r2SCAN ΔSCF on r2SCAN+rVV10 geometries gives an S atom (bonded to 2 C) of intact adsorbed thiophene on bare Ge(100) p(2×2) surface with tilted dimers (at a coverage of 0.78/nm²) (remark: not checked against measurements) an initial-state part of the S 2p3/2 shift (relative to S bonded to 2 C in gaseous thiophene) of 0.08 eV.
BEEF-vdW on rescaled rev-vdW-DF2 geometries gives a layer of atomic N on the ferromagnetic Co(0001) surface (nitrogen coverage 10.5 nm⁻²) (remark: the same calculation in rev-vdW-DF2 missed its lab check on pure metals) a mean adsorption energy per N atom, N taken from gaseous NH₃ minus 3/2 H₂, negative if exothermic of 1.00 eV.
rev-vdW-DF2 gives AlClI₃* on Al-terminated NiAl(100) (remark: an adsorbate has partly split; some starts fell apart, so it may be short-lived) a total net Bader charge summed over the adsorbate atoms of -2.27 e, an adsorption-induced work function change at a coverage of one adsorbate per 1.0 nm² of 0.14 eV and a largest harmonic frequency of the adsorbed species of 282 cm⁻¹.
LDA predicts that antipolar orthorhombic Pbca Hf₀.₅Zr₀.₅O₂ (in-plane lattice fixed to the polar phase's (011) plane at -1% biaxial strain, most stable orientation of this phase, one Hf₁₆Zr₁₆O₆₄ special quasirandom structure) (remark: not checked against measurements) has a shortest axis of the pseudocubic unit cell of 4.973 Å, an intermediate pseudocubic lattice constant of 5.013 Å and a longest pseudocubic lattice constant of 5.146 Å.
rev-vdW-DF2 gives the reaction Ir(CH2CHCHCH2)(Cp)* → Ir(CH2CHCCH2)(Cp)* + H* on Ir(111) precovered with 1.9 (Cp) per nm² (cell cross-section 1.61 nm^2) (remark: this method missed its lab check on clean surfaces' barriers; the layer has a lower arrangement that the search missed) an Ea from the adsorbed reactant of 0.31 eV.
r²SCAN predicts that an O vacancy defect paired with a Li dopant on a Ga site in β-Ga₂O₃ [C2/m, monoclinic] (Ga site with 6 O neighbours at a mean 2.00 Å and O site with 3 Ga neighbours at a mean 1.87 Å, magnetic moment 1 μ_B at q = -1 and 0 μ_B at q = -2, metastable configuration at q = -1) (remark: one charge is never the lowest (negative U); such values missed their lab check) has a Franck–Condon energy EFC in final charge state -1, from the ground-state geometry of initial charge state -2 of 1.07 eV, a HR factor, q = -1, starting at the q = -2 geometry of 34, an effective phonon energy ħΩ in charge state -1, along the -1/-2 configuration coordinate of 25 meV, a Franck–Condon energy EFC in final charge state -2, from the ground-state geometry of initial charge state -1 of 1.29 eV, a HR factor, q = -2, starting at the q = -1 geometry of 34 and an effective phonon energy ħΩ in charge state -2, along the -1/-2 configuration coordinate of 32 meV.
PBEsol on HSE06 geometries predicts that a Pt dopant on a Ti site in rutile (O₂Ti) (charge -1, spin 1/2, about D2h symmetry, nucleus: Pt with 6 O at 2.02 to 2.08 Å, part of the defect and with the most spin) (remark: transition-metal guests' couplings missed their lab check; the orbital term is left out, and may be large) has an axial component (A∥ − A_iso)/2 of the ¹⁹⁵Pt hyperfine tensor of 143 MHz.
r²SCAN predicts that a Zn atom (bonded to 4 O; to 5 O without the defect; 2.43 Å from the defect) at an O vacancy with one H 3.9 Å away (charge +1; as H on metal; the missing O was bonded to 1 In and 3 Zn; the metals nearest to the vacant site are Zn at 2.0 Å, Zn at 2.1 Å, Zn at 2.4 Å, In at 2.5 Å and In at 3.0 Å) in a-InGaZnO (In:Ga:Zn = 3:1:1) (remark: not checked against measurements; a learned potential made the glass; without the cell's charged background, about 0.2 eV higher per unit of positive charge; with the core hole its sign may differ) has an initial-state zinc 1s core-electron binding energy minus its mean value in the film without defects of 0.11 eV and a Zn 1s binding energy shift without final-state effects, relative to the same atom in the absence of the defect of 0.31 eV.
GGA-PBEsol gives Al₃Sc [Pm3̄m, cubic] (L1_2 phase, under uniaxial tensile stress along [221]) a true stress σ at a tensile strain of 1% of 1.79 GPa, a true stress σ at a tensile strain of 2.5% of 4.19 GPa, a true stress σ at a tensile strain of 5% of 7.37 GPa, a true stress σ at a tensile strain of 7.5% of 9.51 GPa, a true stress σ at a tensile strain of 10% of 10.4 GPa and a true stress σ at a tensile strain of 12.5% of 10.9 GPa.
HSE predicts that an O vacancy near the interface of Hf₀.₅Zr₀.₅O₂ on SiO₂ on Si(001) (0.1 Å into the amorphous SiO2 from interface 2, the first interface of SiO2 with Hf0.5Zr0.5O2, at a site bonded to 1 Hf + 1 Si + 1 Zr) (remark: one site in one model; not converged with the cell's size; this method missed its lab check) has a thermodynamic charge-state transition energy (+2/+1) from the top of the silicon valence band of 0.99 eV, an EC − Et (+2/+1, Si) of 0.14 eV, a (+2/+1) charge transition level above the a-SiO₂ VBM of 4.47 eV, a thermodynamic transition level (+2/+1), energy below the conduction band minimum of amorphous SiO₂ of 3.00 eV, a (+2/+1) charge transition level above the a-Hf₀.₅Zr₀.₅O₂ VBM of 4.09 eV and a thermodynamic transition level (+2/+1), energy below the conduction band minimum of amorphous Hf₀.₅Zr₀.₅O₂ of 1.22 eV.
r²SCAN gives HfO₂ in the tetragonal P42/nmc structure with Tb replacing 18.8% of the cations, charge-balanced by vacancies on 4.69% of the O sites (zero stress, one Hf₂₆Tb₆O₆₁ special quasirandom structure (SQS)) (remark: the same calculation in r2SCAN+rVV10 missed its lab check; the polar phase is strongly distorted; the tetragonal cell is distorted, and is tetragonal only on average; nearer to cubic than to tetragonal) a relative energy (polar Pca2_1 phase = 0) of -25.6 meV per formula unit.
binary-encounter-Bethe (BEB) theory on G0W0 levels//ωB97X-D3(BJ) predicts that gaseous GaCl(NH3) (name: amminechlorogallium) (remark: not checked against measurements) has a total EI cross section (10 eV) of 0.273 Å², a total EI cross section (12 eV) of 1.09 Å², a total EI cross section (15 eV) of 2.72 Å², a total EI cross section (20 eV) of 5.10 Å², a total EI cross section (30 eV) of 8.11 Å² and a total EI cross section (50 eV) of 10.4 Å².
HSE gives a La dopant on an Al site paired with a Ca dopant on an Al site in α-Al₂O₃ [R3̄c, rhombohedral] (charge 0, spin 1/2, about C1 symmetry, nucleus: Al with 6 O at 1.80 to 1.99 Å, 1.96 Å from the atom with the most spin) (remark: the isotropic part lacks core polarization) an isotropic hyperfine parameter a for ²⁷Al of -15.5 MHz and a ²⁷Al anisotropic hyperfine constant b (A∥ = a + 2b) of 0.55 MHz.
r2SCAN+rVV10 gives hydroxylated wurtzite ZnO(101̄0) with 3.0 terminal OH, 3.0 bridging OH and 3.0 H₂O per nm², with MoF₆ adsorbed (intact molecule, surface coverage 0.75 nm^-2) (remark: at best metastable, as a reacted form is lower in r2SCAN+rVV10; a bond of the surface opens) an adsorption-induced deformation energy of the surface of 3.88 eV, an E_def(adsorbate) of 3.84 eV, an adsorbate-surface interaction energy E_int at the adsorbed geometry of -9.55 eV and an adsorption energy contribution from nonlocal vdW correlation of -0.39 eV.
r2SCAN molecular dynamics predicts that the recoil ejection of F from the surface of Si(111), with one H on each top Si atom, then modified (added HF: 3.5 per nm²) (kick along the outward normal to the F atom, which has 1 F-Si bond to the surface and lies 0.28 Å below the highest atom, 1.15 nm² cell at 0 K, one trajectory after a recoil of 4.66 eV) (remark: may be off, as the trajectory didn't conserve energy well) has an increase in potential energy at t = 435.51 fs of 3.88 eV.
PBEsol ΔSCF on r2SCAN+rVV10 geometries predicts that a surface O atom (bonded to 4 La; 0.8 Å below the adsorbate-free surface's top heavy atom; one of 2 alike) beside reacted NF3 (split into NO (with O from the slab, on La and O) and 3 × F (on La)) on clean (0001) surface of hexagonal La₂O₃ (at a coverage of 0.83/nm²) (remark: its lab check passed, but had no case like this; the substrate's O line converged slowly; other products may be lower; a little less sure, as it converged slowly) has an O 1s binding energy shift relative to the substrate peak of -0.02 eV.